Calculated properties

r²SCAN+U run on LiNbO3-type nickel titanium trioxide finished: K_0 = 198 GPa
r2SCAN run on Hf₆CoAl₂(112̄0) slab [P6̄2m] (remark: on the first side of (11−20), with the saddle 0.33 eV below the gas) finished: kinetic barrier to dissociative adsorption of H₂ gas with the r2SCAN meta-GGA = 0 eV
r2SCAN run on ZrNbSn [I4/mmm] finished: ΔE_f = -0.5 eV/atom
r²SCAN+rVV10 run on NbGa₁₅Bi₈P₈ [C2] finished: magnetization M = 0.0 μB/atom